Calculated properties

oxidation of the Ga–Sb bond in the GaSb cluster model Ga(OH)2(H2O)-SbH2 by H2O2 in aqueous solution, with 3 extra water molecules treated explicitly, 1 mol L⁻¹ etchant, oxidation via a multistep mechanism
functional: LC-ωPBE-D3(BJ)/SMD//B3LYP-D4
remark: this method missed its lab check; B3LYP-D4 and ωB97M-V disagree, so the saddle may be misplaced; the metal has fewer neighbors than in many solids, so may react far more easily than its film; the metal may hold too few waters; ωB97M-V's barriers on metals are below measured ones
log10(k_Eyring/s⁻¹) per bond at 25 °C with 1 mol/L etchant: -9.8

hydrolytic cleavage of the Si–N bond in water, aided by H3PO4, at a SiH-NH vertex of the otherwise H-capped Si4(NH)6 cage used to model silicon nitride, 3 added explicit waters, c(etchant) = 1 mol/L, along the associative path
functional: ωB97M-V/C-PCM//B3LYP-D4
remark: this method missed its lab check; the change with temperature is unreliable; rough, as its top isn't a saddle; ωB97M-V's Si-N barriers are far below those from measured etch rates
log10(k_Eyring/s⁻¹) per bond at 80 °C with 1 mol/L etchant: 8.5
log10(k_Eyring/s⁻¹) per bond at 160 °C with 1 mol/L etchant: 7.5

reaction in which H2O2 oxidizes the Si-Si bond of the silicon model cluster Si(SiH3)2(OH)-SiH3 in water, with 4 extra water molecules treated explicitly, 1 mol L⁻¹ etchant, oxidation via a multistep mechanism
functional: PBE0-D3(BJ)/SMD//B3LYP-D4
remark: this method missed its lab check; the change with temperature is unreliable
log10(k_Eyring/s⁻¹) per bond at 80 °C with 1 mol/L etchant: -0.8

Ti-N bond-breaking reaction in wet etching of an oxidized titanium nitride surface (modeled as the cluster Ti(OH)3-NHTi(OH)3) by aqueous HF2⁻, 3 additional explicit H₂O, etchant at 1 mol L⁻¹, path starting with binding of the new group at the metal center
functional: r²SCAN-D4/SMD//B3LYP-D4
remark: this method missed its lab check; the change with temperature is unreliable; the metal has fewer neighbors than in many solids, so may react far more easily than its film; the metal may hold too few waters; ωB97M-V's barriers on metals are below measured ones; forms with a further bridge, which can be much lower, were left out
log10(k_Eyring/s⁻¹) per bond at 80 °C with 1 mol/L etchant: 11.5

Ge–H oxidation reaction of Ge(GeH3)2(OH)-H (a model cluster for germanium) with the HO2⁻ ion in aqueous solution, concerted oxidation with 3 additional explicit waters, etchant concentration 1 mol L⁻¹
functional: ωB97M-V/SMD//B3LYP-D4
remark: this method missed its lab check; the change with temperature is unreliable; probably too high, as this functional overestimates saddles with a long O-O bond; ωB97M-V's barriers for Ge and SiGe are far above those from measured etch rates
log10(k_Eyring/s⁻¹) per bond at 80 °C with 1 mol/L etchant: -5.8

the aqueous cleavage of the Si-H bond of SiF3-H by F⁻ with NH4⁺, 3 further explicit waters, etchant at 1 mol/L, its parts already together, associative path
functional: r²SCAN-D4/SMD//B3LYP-D4
remark: this method missed its lab check; the change with temperature is unreliable
per-bond log10 TST rate (rate in s⁻¹) for 1 M preassociated etchant at T = 80 °C: 6.0

B-O bond-breaking step in the etching of borosilicate glass by aqueous F⁻ (cluster model B(OH)2-OSi(OH)3), 4 added explicit waters, c(etchant) = 1 mol/L, along the associative path
functional: r²SCAN-D4/SMD//B3LYP-D4
remark: this method missed its lab check; the change with temperature is unreliable
log10(k_Eyring/s⁻¹) per bond at 80 °C with 1 mol/L etchant: 4.2

aqueous-phase attack of the OH⁻ ion that cleaves the Si–N bond of Si(OH)3-NHSiH3 (a cluster representing silicon nitride), 4 added explicit waters, c(etchant) = 1 mol/L, along the associative path
functional: ωB97M-V/C-PCM//B3LYP-D4
remark: this method missed its lab check; the change with temperature is unreliable; ωB97M-V's Si-N barriers are far below those from measured etch rates
log10(k_Eyring/s⁻¹) per bond at 80 °C with 1 mol/L etchant: 3.5

splitting of Si(OH)3–CH3 (a cluster mimicking low-k organosilica) at the Si–C bond by F⁻ in water, 6 added explicit waters, c(etchant) = 1 mol/L, along the associative path
functional: LC-ωPBE-D3(BJ)/SMD//B3LYP-D4
remark: this method missed its lab check; the change with temperature is unreliable
log10(k_Eyring/s⁻¹) per bond at 80 °C with 1 mol/L etchant: -12.9

wet-chemical oxidation of the Ge-Ge bond in the germanium model cluster GeH(GeH3)2-GeH3 by aqueous H2O2 containing F⁻, +3 explicit H2O, [preassociated etchant] = 1 M, one-step oxidation
functional: PBE0-D3(BJ)/SMD//B3LYP-D4
remark: this method missed its lab check; the change with temperature is unreliable; ωB97M-V's barriers for Ge and SiGe are far above those from measured etch rates
per-bond log10 TST rate (rate in s⁻¹) for 1 M preassociated etchant at T = 80 °C: -11.2

the aqueous cleavage of the Si-N bond of SiF3-N(CH3)2 (a cluster model of SiCN) by acid hydrolysis with H3O⁺, 3 further explicit waters, etchant at 1 mol/L, associative path
functional: ωB97M-V/C-PCM//B3LYP-D4
remark: this method missed its lab check; the change with temperature is unreliable; ωB97M-V's Si-N barriers are far below those from measured etch rates
log10(k_Eyring/s⁻¹) per bond at 80 °C with 1 mol/L etchant: 3.8
log10(k_Eyring/s⁻¹) per bond at 160 °C with 1 mol/L etchant: 4.5

aqueous cleavage of the Si-O bond of SiH(SiH3)2-OH (a cluster model of silicon) by acid hydrolysis with H3O⁺, 3 added explicit waters, c(etchant) = 1 mol/L, along the associative path
functional: ωB97M-V/C-PCM//B3LYP-D4
remark: this method missed its lab check; the change with temperature is unreliable; probably too high, as the hydronium must stay beside the bond
log10(k_Eyring/s⁻¹) per bond at 80 °C with 1 mol/L etchant: 3.9
log10(k_Eyring/s⁻¹) per bond at 160 °C with 1 mol/L etchant: 3.9